Calculated properties

We ran PBEsol on Mg2HfTiO6 (I4mm) and found that its frequency of the lowest Γ-point optical mode (negative values denote imaginary frequencies) is -169.1 cm^-1, its average electronic part of the relative permittivity is 3.974, its mean long-wavelength refractive index is 1.994 and its Δn (ne − no) is -0.025. We ran PBE on antifluorite Rb2S (Fm-3m) (-1% biaxial strain in the (001) plane) and found that its frequency of the lowest Γ-point optical mode (negative values denote imaginary frequencies) is 79.85 cm^-1 and its average electronic part of the relative permittivity is 3.193. We ran PBE+D3(BJ) on Mo2Se3Te (P3m1) (-1% uniaxial strain along [11-20]) and found that its frequency of the lowest Γ-point optical mode (negative values denote imaginary frequencies) is 30.37 cm^-1. We ran MACE-MPA-0 (machine-learned potential) on Pb2SbPO6 (Fm-3m) and found that its frequency of the lowest Γ-point optical mode (negative values denote imaginary frequencies) is -131.4 cm^-1.